First-principles data

Formula, Space group, Case, Functional, Remark, Result
"Si0.5Ge0.5(100) with OH and H coadsorbed at the Si and Ge sites, respectively, of every dimer, on alternate sides of the row", -, "F atom (bonded to Si of the surface; one of 2 alike) of reacted F2 (split into 2 × F (on Si)), surface coverage 0.82 nm⁻²", r2SCAN on r2SCAN+rVV10 geometries, one random arrangement of the alloy; other products may be lower, "Bader charge of F (ground state) -0.85 e; Bader charge of F (with the core hole, counting its charge) -0.03 e; adsorbate's gain of Bader electrons with the core hole (which overstates the charge transfer) 0.16; range of the initial-state F 1s shifts over the like atoms (highest less lowest) 0.23 eV"
hydroxyl-covered wurtzite-type ZnO(0001) bearing 5.6 bridge-bonded OH groups per square nanometer, -, "F atom (bonded to Zn of the surface; accepting 2 H bonds from O) of reacted NF3 (split into NO (with O from the slab, on O) and 3 × F (on Zn)), surface coverage 0.92 nm⁻²", r2SCAN on r2SCAN+rVV10 geometries, the slab has an unscreened polarization field; other products may be lower, "Bader charge of F (ground state) -0.79 e; Bader charge of F (with the core hole, counting its charge) -0.02 e; adsorbate's gain of Bader electrons with the core hole (which overstates the charge transfer) 0.19"
bare In0.5Ga0.5As(110) surface, -, "F atom (bonded to As of the surface) of reacted SF6 (split into F3S (with no bond to the surface), F (on In), F (on As) and F (on Ga)), surface coverage 0.69 nm⁻²", r2SCAN on r2SCAN+rVV10 geometries, the alloy is an ordered stand-in; other products may be lower, "Bader charge of F (ground state) -0.68 e; Bader charge of F (with the core hole, counting its charge) 0.00 e; adsorbate's gain of Bader electrons with the core hole (which overstates the charge transfer) 0.30"
α-Al2O3, R-3c, "Ca on Al's site next to F on O's site, charge -2, atom: F with 2 Al at 1.79 to 2.02 Å, 1 Ca at 2.18 Å and 4 O at 2.19 to 2.33 Å, part of the defect", r2SCAN meta-GGA, -, Bader charge of F (ground state) -0.94 e